Calculated properties

Cd2OSe (Pnma) by r2SCAN → sunlight absorbed by an opaque piece 77 %, daylight through a 10 nm film 72 %, width of hyperbolic range 0.00 eV, mean interband ε2 from 800 to 2500 nm 1.5